When the (110) surface of monoclinic Pb3Sn2Se2Te3 in #12 (8.3-Å-thick slab) is calculated with r²SCAN, the theoretical band gap is 0.97 eV. When the (100) surface of tetragonal CaFeC in #129 (12.0-Å-thick slab) is calculated with GGA-PBEsol, the theoretical band gap is 0.00 eV.